First-principles data

According to r²SCAN, a neutral Al vacancy in W6Al2C5 [P63/mmc] has a M_tot(with vacancy) − M_tot(pristine) of 0.00 Bohr magnetons.